First-principles data

NbScSb [Pnma, No. 62]
functional: r²SCAN
density of electronic states at εF: 0.46 per eV per atom

HfZnGa [P-6m2]
functional: r²SCAN
density of electronic states at εF: 0.33 per eV per atom

AlLaSi [I41md, No. 109]
functional: r²SCAN
density of electronic states at εF: 0.11 per eV per atom

Al3Mn4Sc2C3 [C2/c, No. 15]
functional: r²SCAN
density of electronic states at εF: 0.37 per eV per atom

Ru2La2Ge2B [C2/m, No. 12]
functional: r²SCAN
density of electronic states at εF: 0.44 per eV per atom

MnCuP2Se6 [C2, No. 5]
functional: r²SCAN+rVV10
density of electronic states at εF: 0.33 per eV per atom

Rh3NiY2As4 [P-4m2, No. 115]
functional: r²SCAN
density of electronic states at εF: 0.58 per eV per atom

LaPdGa2 [R-3m]
functional: r²SCAN
density of electronic states at εF: 0.46 per eV per atom

CuPdScY [F-43m, No. 216]
functional: r²SCAN
density of electronic states at εF: 0.69 per eV per atom

MgY4Se5 [I4/m, No. 87]
functional: r²SCAN
density of electronic states at εF: 0.40 per eV per atom

Ti3RuCu2 [P4/mmm]
functional: r²SCAN
density of electronic states at εF: 0.60 per eV per atom

BiY5 [Cmmm, No. 65]
functional: r²SCAN
density of electronic states at εF: 0.84 per eV per atom